Computed values

At the r²SCAN level, Zn$_{2}$Pt$_{3}$ (space group P$\bar{3}$m1) shows a modulus of rigidity of 42 GPa and an elastic modulus (E) of 116 GPa.

At the r²SCAN+rVV10 level, Hf2N (space group P42/mnm) shows a Wulff shape elongation of 1.05, a flatness of the equilibrium crystal shape of 1, a largest {hkl} Wulff area fraction of 47 %, a weighted surface energy of the Wulff shape of 2.503 J m⁻², an energy of formation of a 5 nm nanocrystal of -1.104 eV/atom and a sphericity of the Wulff shape of 0.95.

According to r²SCAN+rVV10, ScKTe$_{2}$ (space group R$\bar{3}$m) has a ρ of 4.41 g/cc, an E$_{compound}$ − E$_{competing}$ phases of -85 meV/atom and a cohesive energy of 4.02 eV/atom.

According to r²SCAN, InTe$_{2}$ (space group P$\bar{3}$m1) has a net spin moment of 0.00 μB/atom.

According to r²SCAN+U (on a learned potential's structures, which DFT didn't relax again where its forces were small, with any size correction from that potential's own relaxations), FeNaF$_{3}$ (space group Pnma) has a F vacancy migration barrier along the lowest-energy path of 0.278 eV.

According to r²SCAN, InCdPS (space group I2$_{1}$2$_{1}$2$_{1}$) has a bulk modulus of 62 GPa.

According to HSE06, Mg4Hg11CrSe16 (space group I-42m) has a calculated VBM–CBM gap of 0.71 eV.

According to r²SCAN, the (3-1-21) surface of Ta8Ir (space group R-3) has a work function φ of 3.81 eV.